Formula & Space group & Method & Orientationally averaged effective hole mass (harmonic average) [m₀] \\
\hline
NaLuSSe & I4₁md & r2SCAN+D3(BJ)-ATM & 0.526 \\